Crystal  Symmetry  System  Theory  Result
Rb6AlSb3  P2_1/m  -  r²SCAN  lattice parameter a 10.71 Å; length of lattice vector b 6.268 Å; c-axis length 12.43 Å
Mg2CdZn4O7  R3m  neutral point defect V_{Zn} (site 3 of 4), 42-atom supercell, elemental reference states  r²SCAN  defect formation enthalpy ΔHf 6.05 eV